When an ordered monolayer of the thiol C11H24OS (R-SH → RS* + ½ H2, R = 11-hydroxyundecyl) on bare Cu(100) is calculated with BEEF-vdW on rev-vdW-DF2 geometries (remark: not checked against measurements; without the metal adatoms that real thiolates bind; a small difference, which magnifies errors), the reaction energy per additional molecule as coverage goes from 3.94 to 4.51 nm⁻² (negative if favourable) is -2.3 eV and the reaction energy per additional molecule as coverage goes from 4.51 to 5.26 nm⁻² (negative if favourable) is -0.9 eV.
We ran optB88-vdW//r²SCAN+rVV10 on an inhibitor layer of methanesulfonic acid (bound by MeSO3H + NH2* → CH3SO3* + NH3) on NH₂/NH-terminated amorphous Si₃N₄ (4.3 NH₂/nm², 4.3 NH/nm²) (in-plane cell area 1.16 nm²) (remark: r2SCAN+rVV10 missed its lab check on layers' densities and losses; one patch of a glass that a learned potential made; the slab has a lower form) and found that its reaction energy per molecule for raising the grafting density from 0 to 0.9 nm⁻² is -1.16 eV, its reaction energy per molecule for raising the grafting density from 0.9 to 1.7 nm⁻² is -1.10 eV, its reaction energy per molecule for raising the grafting density from 1.7 to 2.6 nm⁻² is -0.88 eV, its reaction energy per molecule for raising the grafting density from 2.6 to 3.4 nm⁻² is -0.92 eV and its reaction energy per molecule for raising the grafting density from 3.4 to 4.3 nm⁻² is -0.09 eV.
We ran optB88-vdW//r²SCAN+rVV10 on an inhibitor layer of ethanethiol (bound by EtSH → C2H5S* + ½ H2) on bare (110) face of tungsten (in-plane cell area 1.48 nm²) (remark: r2SCAN+rVV10 missed its lab check on layers' densities and losses) and found that its reaction energy per molecule for raising the grafting density from 4.7 to 5.4 nm⁻² is -1.84 eV.
We ran rev-vdW-DF2 on an ordered monolayer of the carboxylic acid C7H6O2 (R-COOH → RCOO* + H*, R = phenyl, H* on a surface anion) on bare (101) surface of anatase TiO₂ (remark: not checked against measurements; a small difference, which magnifies errors; at one density or more, protons moved, so the layer isn't quite the equation's product) and found that its reaction energy per additional molecule as coverage goes from 3.45 to 5.17 nm⁻² (negative if favourable) is -0.9 eV.
We ran r²SCAN+rVV10 on an inhibitor layer of acetylacetone (enol) (bound by Hacac → C5H7O2* + ½ H2) on pristine (100) surface of TiN (in-plane cell area 1.78 nm²) (remark: this method missed its lab check on layers' densities and losses; its electronic state is in doubt) and found that its reaction energy per molecule for raising the grafting density from 3.4 to 3.9 nm⁻² is -0.14 eV.
When an inhibitor layer of FC6H4NH2 (bound by FC6H4NH2 + OH* → C6H5NF* + H2O) on a-SiO₂ slab with 4.1 surface OH per nm² (in-plane cell area 1.45 nm²) is calculated with optB88-vdW//r²SCAN+rVV10 (remark: r2SCAN+rVV10 missed its lab check on layers' densities and losses; one patch of a glass that a learned potential made; the slab has a lower form; this layer may not form), the reaction energy per molecule for raising the grafting density from 0 to 0.7 nm⁻² is -0.16 eV, the reaction energy per molecule for raising the grafting density from 0.7 to 1.4 nm⁻² is 0.00 eV, the reaction energy per molecule for raising the grafting density from 1.4 to 2.1 nm⁻² is -0.05 eV and the reaction energy per molecule for raising the grafting density from 2.1 to 2.8 nm⁻² is 0.17 eV.
We ran HSE06-D3(BJ)//r²SCAN+rVV10 on an inhibitor layer of butanoic acid (bound by nPrCOOH + OH* → C4H7O2* + H2O) on amorphous HfO2 with 6.7 OH per nm² (1.19 nm² cell) (remark: r2SCAN+rVV10 missed its lab check on layers' densities and losses; one patch of a glass that a learned potential made) and found that its reaction energy per molecule for raising the grafting density from 5 to 5.9 nm⁻² is 0.58 eV.
When an ordered monolayer of the amine C4H11N (R-NH2 → RNH2*, R = butyl) on adsorbate-free α-Al₂O₃(0001) is calculated with r²SCAN+rVV10 on rev-vdW-DF2 geometries (remark: not checked against measurements; a small difference, which magnifies errors), the reaction energy per additional molecule as coverage goes from 2.56 to 3.41 nm⁻² (negative if favourable) is -1.5 eV and the reaction energy per additional molecule as coverage goes from 3.41 to 5.11 nm⁻² (negative if favourable) is -1.2 eV.
When an ordered monolayer of the thiol C6HF5S (R-SH → RS* + ½ H2, R = pentafluorophenyl) on bare Au(111) is calculated with BEEF-vdW on rev-vdW-DF2 geometries (remark: not checked against measurements; without the metal adatoms that real thiolates bind; without the herringbone reconstruction; a small difference, which magnifies errors), the reaction energy per additional molecule as coverage goes from 2.75 to 3.43 nm⁻² (negative if favourable) is -0.6 eV and the reaction energy per additional molecule as coverage goes from 3.43 to 3.92 nm⁻² (negative if favourable) is 1.6 eV.
When an inhibitor layer of methanethiol (bound by MeSH → CH3S* + ½ H2) on bare Ru(0001) (1.57 nm² cell) is calculated with optB88-vdW//r²SCAN+rVV10 (remark: r2SCAN+rVV10 missed its lab check on layers' densities and losses), the reaction energy per molecule for raising the grafting density from 0 to 0.6 nm⁻² is -2.28 eV, the reaction energy per molecule for raising the grafting density from 0.6 to 1.3 nm⁻² is -2.17 eV, the reaction energy per molecule for raising the grafting density from 1.3 to 2.5 nm⁻² is -2.06 eV, the reaction energy per molecule for raising the grafting density from 2.5 to 3.2 nm⁻² is -1.94 eV, the reaction energy per molecule for raising the grafting density from 3.2 to 4.4 nm⁻² is -1.89 eV and the reaction energy per molecule for raising the grafting density from 4.4 to 5.1 nm⁻² is -1.66 eV.
When an ordered monolayer of the phosphonic acid C8H19O3P (R-PO(OH)2 → RPO3H* + ½ H2, R = octyl) on bare Ag(111) is calculated with r²SCAN+rVV10 on rev-vdW-DF2 geometries (remark: not checked against measurements; a small difference, which magnifies errors), the reaction energy per additional molecule as coverage goes from 3.47 to 3.97 nm⁻² (negative if favourable) is -2.5 eV and the reaction energy per additional molecule as coverage goes from 3.97 to 4.63 nm⁻² (negative if favourable) is -1.6 eV.
When an ordered monolayer of the thiol C4H10S (R-SH → RS* + ½ H2, R = butyl) on Pt(111) (clean surface) is calculated with r²SCAN+rVV10 on rev-vdW-DF2 geometries (remark: not checked against measurements; a small difference, which magnifies errors), the reaction energy per additional molecule as coverage goes from 3.75 to 4.28 nm⁻² (negative if favourable) is -1.3 eV and the reaction energy per additional molecule as coverage goes from 4.28 to 5.00 nm⁻² (negative if favourable) is -1.5 eV.
We ran rev-vdW-DF2 on an ordered monolayer of the carboxylic acid C11H5F17O2 (R-COOH → RCOO* + ½ H2, R = 1H,1H,2H,2H-perfluorodecyl) on bare Mo(110) (remark: not checked against measurements; a small difference, which magnifies errors; at one density or more, a carboxylate has bent over, and binds through its carbon too) and found that its reaction energy per additional molecule as coverage goes from 2.38 to 2.86 nm⁻² (negative if favourable) is -2.5 eV and its reaction energy per additional molecule as coverage goes from 2.86 to 3.58 nm⁻² (negative if favourable) is -3.0 eV.
When an inhibitor layer of aniline (bound by aniline → C6H6N* + H*, opening a bond of the surface) on silicon (100) surface, 2×1 dimer reconstruction, with one hydrogen atom on each dimer atom (in-plane cell area 1.18 nm²) is calculated with optB88-vdW//r²SCAN+rVV10 (remark: r2SCAN+rVV10 missed its lab check on layers' densities and losses; this layer may not form), the reaction energy per molecule for raising the grafting density from 0 to 0.8 nm⁻² is -0.77 eV, the reaction energy per molecule for raising the grafting density from 0.8 to 1.7 nm⁻² is -1.12 eV, the reaction energy per molecule for raising the grafting density from 1.7 to 2.5 nm⁻² is -0.58 eV and the reaction energy per molecule for raising the grafting density from 2.5 to 3.4 nm⁻² is -0.71 eV.
When an inhibitor layer of butanethiol (bound by BuSH + OH* → C4H9S* + H2O) on amorphous MoO₃ with an OH density of 4.1 nm⁻², as a model of native Mo oxide (in-plane cell area 1.46 nm²) is calculated with optB88-vdW//r²SCAN+rVV10 (remark: r2SCAN+rVV10 missed its lab check on layers' densities and losses; one patch of a glass that a learned potential made; this layer may not form), the reaction energy per molecule for raising the grafting density from 0 to 0.7 nm⁻² is -0.16 eV, the reaction energy per molecule for raising the grafting density from 0.7 to 1.4 nm⁻² is -0.48 eV, the reaction energy per molecule for raising the grafting density from 1.4 to 2 nm⁻² is -0.25 eV, the reaction energy per molecule for raising the grafting density from 2 to 2.7 nm⁻² is -0.05 eV and the reaction energy per molecule for raising the grafting density from 2.7 to 3.4 nm⁻² is -0.75 eV.
When an ordered monolayer of the carboxylic acid C19H38O2 (R-COOH → RCOO* + ½ H2, R = octadecyl) on bare Ir(111) is calculated with BEEF-vdW on rev-vdW-DF2 geometries (remark: not checked against measurements; a thicker slab probably binds a little more strongly; a small difference, which magnifies errors), the reaction energy per additional molecule as coverage goes from 3.93 to 4.49 nm⁻² (negative if favourable) is -1.1 eV and the reaction energy per additional molecule as coverage goes from 4.49 to 5.24 nm⁻² (negative if favourable) is -1.3 eV.
We ran BEEF-vdW on rev-vdW-DF2 geometries on an ordered monolayer of the thiol C2H6S (R-SH → RS* + H*, R = ethyl, H* on a surface anion) on (001) face of bare monoclinic WO₃ (remark: not checked against measurements; a small difference, which magnifies errors; at one density or more, protons moved, so the layer isn't quite the equation's product) and found that its reaction energy per additional molecule as coverage goes from 1.84 to 3.69 nm⁻² (negative if favourable) is -0.7 eV.
We ran rev-vdW-DF2//r²SCAN+rVV10 on an inhibitor layer of trimethoxy(propyl)silane (bound by Si(nPr)(OMe)3 + H* → SiC5H13O2* + CH4O) on hydroxylated m-ZrO₂(-111) with 4.5 bridging OH/nm² (in-plane cell area 1.33 nm²) (remark: r2SCAN+rVV10 missed its lab check on layers' densities and losses; sensitive to the site) and found that its reaction energy per molecule for raising the grafting density from 0 to 0.8 nm⁻² is -1.49 eV, its reaction energy per molecule for raising the grafting density from 0.8 to 1.5 nm⁻² is -1.57 eV, its reaction energy per molecule for raising the grafting density from 1.5 to 2.3 nm⁻² is -1.60 eV and its reaction energy per molecule for raising the grafting density from 2.3 to 3 nm⁻² is 0.78 eV.
When an ordered monolayer of the phosphonic acid C12H27O3P (R-PO(OH)2 → RPO3H* + ½ H2, R = dodecyl) on Ta(110) (clean surface) is calculated with r²SCAN+rVV10 on rev-vdW-DF2 geometries (remark: not checked against measurements; a small difference, which magnifies errors), the reaction energy per additional molecule as coverage goes from 3.72 to 4.35 nm⁻² (negative if favourable) is -5.0 eV and the reaction energy per additional molecule as coverage goes from 4.35 to 5.21 nm⁻² (negative if favourable) is -3.7 eV.
We ran r²SCAN+rVV10 on rev-vdW-DF2 geometries on an ordered monolayer of the sulfonic acid C8H18O3S (R-SO3H → RSO3* + ½ H2, R = octyl) on bare Co(0001) (remark: not checked against measurements; a small difference, which magnifies errors) and found that its reaction energy per additional molecule as coverage goes from 3.17 to 3.81 nm⁻² (negative if favourable) is -2.3 eV and its reaction energy per additional molecule as coverage goes from 3.81 to 4.76 nm⁻² (negative if favourable) is -2.2 eV.